First-principles data

We ran r²SCAN+rVV10 shifted to the HSE06 gap on TlCaSbI6 in P312 and found that its computed onset energy in excess of the band gap Eg is 0.32 eV, its lowest photon energy with direct absorption coefficient α_dir ≥ 10 μm⁻¹ is 2.99 eV, its α at 589 nm (direct transitions only) is 0.00 per μm and its ideal solar conversion efficiency of a 0.5 micron thick PV cell without phonon-assisted absorption is 5.8 %.